DFT results

Crystal, Case, Functional, Remark, Result
amorphous InGaZnO₄ (a-InGaZnO₄), "O atom (neighbours Zn at 1.97 Å (which has 4 O), Zn at 1.98 Å (4 O), In at 2.09 Å (5 O), Zn at 2.27 Å (4 O); 2.37 Å from the defect) at an O vacancy (charge 0; the missing O was bonded to 1 In and 3 Zn; nearest metals Zn at 1.7 Å, Zn at 1.9 Å, In at 2.0 Å, Zn at 2.5 Å and Ga at 3.5 Å), 1 eV broadening, energies calibrated against the measured ZnO peak", r2SCAN with a full core hole, such values missed their lab check; a learned potential made the glass; it may ionize in a larger cell, "oxygen K-edge photoabsorption onset (defined by σ reaching 0.25 Mb) 531.63 eV; O K-edge absorption centroid position in the 528–548 eV window 538.20 eV; E_peak (O K-edge XAS, peak 1 of 3) 533.7 eV; O K-edge photoabsorption peak location (no. 2 of 3) 536.8 eV; position of the 3rd of 3 oxygen K-edge X-ray absorption peaks 542.5 eV"
α-cristobalite SiO₂(101) with a single-silanol density of 4.9 nm⁻², "band of the bend of OH bonded to Si (mixed with the Si-O stretch of OH bonded to Si; the higher in wavenumber of 2 such; one mode per cell) at the reacting site after the step O-H* + SiH2I2 → O-SiH2I* + HI, 1.6 nm² supercell", rev-vdW-DF2, not checked against measurements; the product may have lower forms, IIR per cell (E ⊥ surface) 130 km/mol
amorphous HfO2 with 6.7 OH per nm², "reaction OH* + toluidine → C7H8N* + H2O (toluidine = p-toluidine), 1.19 nm² cell, gas at 10 Pa", transition-state theory on r2SCAN+rVV10, not checked against measurements; one patch of a glass that a learned potential made; with estimated vibrations, "Arrhenius desorption energy E_des of the gaseous product, T = 250 °C 0.94 eV; log10 of the attempt frequency for desorption of the volatile product in s⁻¹ at 250 °C 16.6; decadic logarithm of the rate constant for release of the gaseous product from the surface in s⁻¹ at 250 °C 7.6"
H loss from adsorbed CH₃NCH₂ to give CH₃NCH* and H* on β-Mo₂N(001) with Mo/N termination, -, RPBE//rev-vdW-DF2, not checked against measurements, "reaction energy E_rxn, non-interacting separate adsorbates 0.00 eV"
Si(100)-(2×1)-H phase with all dimers doubly occupied as H–Si–Si–H, "band of the symmetric C-H stretch of CH3 bonded to O (2 modes per cell) at the reacting site after the step Si-H* + Si(nPr)(OMe)3 → Si-Si(nPr)(OMe)2* + MeOH, 1.2 nm² supercell", rev-vdW-DF2, not checked against measurements; the product may have lower forms, IIR per cell (E ⊥ surface) 28 km/mol
interstitial C at the (8 9̄ 1 12)/(3 2 5̄ 1̄8) asymmetric grain boundary (64°) of hcp Ru, "number 3 of 106 candidate sites, most stable first, ranked by a machine-learned force field, solute areal density 0.8 nm⁻²", DFT-r2SCAN, not checked against measurements, energy of segregation from the most favorable bulk Ru site (negative for exothermic segregation) -1.63 eV